DFT results

1. NiSi in Pnma, randomly placed S atoms on Si sites, 12.0 per 100 lattice sites, or 24% of the Si sites, atoms at rest, averaged over directions: r2SCAN + Kubo-Greenwood on PBEsol geometries residual resistivity 105 μΩ cm, residual resistivity per defect concentration 8.8 μΩ cm per % of sites
2. surface reaction Si2H6_ads → SiH3SiH2_ads + H_ads on Mo(110) with 6.2 × 10¹⁴ cm⁻² of preadsorbed I, periodic surface cell of 1.12 square nanometres: harmonic transition-state theory on optB88-vdW//rev-vdW-DF2 (remark: the same calculation in rev-vdW-DF2 missed its lab check on clean surfaces' barriers; it may split as it lands; the saddle is mainly another motion than the bond's breaking; may be too fast, as any rise to the separated fragments isn't counted; a reactant or product has no intact minimum) log10 of the forward rate constant in s⁻¹ (200 °C) 9.4, log10 of the forward rate constant in s⁻¹ (300 °C) 9.6, log10 of the forward rate constant in s⁻¹ (400 °C) 9.8
3. bare (110) surface of RuAl, ordered monolayer of the phosphonic acid C8H19O3P (R-PO(OH)2 → RPO3H* + ½ H2, R = octyl), surface density 3.19 molecules per nm², 2 in each cell: rev-vdW-DF2 (remark: not checked against measurements; r2SCAN+rVV10's magnetism here may be an artefact) reaction energy per molecule (from the uncoated surface and the gas, negative if favourable) -2.56 eV, reaction energy per area (from the uncoated surface and the gas, negative if favourable) -8.2 eV/nm², work function of the uncoated surface 4.97 eV
4. first transition state in SiGe etching by aqueous HF with H3O⁺, modeled as Si-Ge bond breaking in the SiH(OH)2-GeH3 cluster, 3 further explicit waters, etchant at 1 mol/L, its parts already together, associative path; at this point: Si-F forms and H transfer: B3LYP-D4/C-PCM Si-Ge distance (bond to the leaving group) 2.393 Å, magnitude of the imaginary frequency 150 cm-1, Si-F distance (forming bond) 2.045 Å, angle between the forming bond and the bond to the leaving group 81 degrees